First-principles data

WC-type MoN (P-6m2), Sb substituting for Mo, 5.56% Sb by mTASK => average DOS within approximately ±0.4 eV of the Fermi level 0.488 states/eV per atom
SrYO$_4$ (strontium yttrium oxide) (C2/m) by PBEsol => average DOS within approximately ±0.4 eV of the Fermi level 0.707 states/eV per atom, G$_{VRH}$ 22.79 GPa, modulus of elasticity (Hill average) 61.74 GPa, highest Γ-point phonon frequency of the simulation cell 1036 cm⁻¹, Hill-averaged Poisson ratio 0.354, longitudinal sound speed in the polycrystalline material 4.666 km s⁻¹